First-principles data

crystal; symmetry; case; functional; remark; result; measured
rubidium lead bromide (RbPbBr3); Pnma; in the CsPbBr3 lattice; GGA-PBEsol; -; calculated lowest direct band-gap energy E_dir 2.870 eV; -
Fe2CoGe; P4/mmm; -; r²SCAN; "doubtful; without LO-TO splitting"; highest phonon wavenumber at q = 0 (without LO–TO splitting) 279 cm⁻¹; -
thallium manganese fluoride (TlMnF3); Pm-3m; +1% uniaxial deformation along [001]; LDA+U; doubtful; directional harmonic mean hole mass ⟨1/mh*⟩⁻¹ 3.330 mₑ; -
hafnium cobalt silicide (HfCoSi); Pnma; -2% (010) biaxial strain; rMS-RPBEl; -; near-Fermi-level density of states (DOS, window half-width ≈ 0.4 eV) 0.668 states/eV per atom; -
NiAgAl2 intermetallic; Fm-3m; -; PET-OMat-S (machine-learned potential); -; lowest q = 0 optical phonon frequency ν_opt (minus sign if imaginary) 116.2 cm⁻¹; -
K2SrPbSi2O7; P3; -; HSE; -; calculated energy band gap 4.62 eV; -
ZrTiSnS6; R3; -; PET-OMAD-S+D3(BJ) (machine-learned potential); doubtful: it relaxed to a cell whose proportions differ from the given one's by over 8%; volume per atom 19.6 Å³/atom; -
manganese aluminum silicide (Mn3Al2Si); Cmmm; in the Mn3Al2Ge lattice; rVV10; -; net magnetic moment μ 1.08 μ_B/atom; -
Ge2SnC2; C2/m; -; DFT-LDA; doubtful: the k-mesh, or the interpolation on it, may be too coarse; near-Fermi-level density of states (DOS, window half-width ≈ 0.2 eV) 0.244 states/eV per atom; -
palladium selenide (Pd6Se); R-3m; -; GFN1-xTB (tight binding); -; volume per atom 15.7 Å³/atom; -
magnesium niobium nitride (Mg2NbN3); C2/c; -; SOGGA; -; volume per atom 12.1 Å³/atom; -
silver iodide (AgI3); R-3m; -; PBEsol0; -; calculated lowest direct band-gap energy E_dir 1.536 eV; -
tungsten molybdenum selenide (WMoSe4); Cmm2; -; RPA@r2SCAN; -; E_form -0.67 eV per atom; -
FeSb2O6; P4_2/mnm; -; HSE; -; calculated energy band gap 0.00 eV; -
MoSn2SSe5; P3m1; -; rev-vdW-DF2; -; E_form -0.32 eV per atom; -
ε-Pu; -; -; DFT-LDA; not the ground state; calculated energy band gap 0.00 eV; band gap 0 eV (ε, bcc, metallic, no gap)
calcium niobium nitride (Ca2NbN3); C2/c; in the Sr2NbN3 lattice; r²SCAN; -; calculated lowest direct band-gap energy E_dir 2.648 eV; -
ZrWTi3C5; R3m; -; r²SCAN; -; E_form -0.82 eV per atom; -
Pt3CuAl4 intermetallic; Pmmm; -; HSE; doubtful: it includes the strain energy of another functional's geometry; E_form -0.92 eV per atom; -
Hf3Ta2Co2 intermetallic; C2/m; -; SOGGA11; -; calculated energy band gap 0.00 eV; -
manganese palladium antimonide (MnPdSb4); P2/m; moments aligned ↑↑↓↓; GGA-PBEsol; doubtful; energy relative to the solution from a ferromagnetic initial guess 11.49 meV per Mn atom; -
MgCd3SeTe3; R3m; -; r²SCAN; -; effective mass of electrons 0.12 mₑ; -
titanium telluride (Ti2Te); P6_3/mmc; -; GGA-PBEsol; -; "near-Fermi-level density of states (DOS, window half-width ≈ 0.2 eV) 0.644 states/eV per atom; modulus of rigidity (Hill average) 61.76 GPa; E_VRH 154.6 GPa; elastic stiffness c11 156.6 GPa; elastic stiffness c12 55.77 GPa; elastic stiffness c13 76.95 GPa"; -
RuFe3Ga4 intermetallic; P4/mmm; -; r²SCAN; doubtful: it relaxed to a cell whose proportions differ from the given one's by over 8%; "near-Fermi-level density of states (DOS, window half-width ≈ 0.2 eV) 0.604 states/eV per atom; spin polarization near EF -51.16 %; highest spin magnetic moment among all atomic sites 2.323 μ_B"; -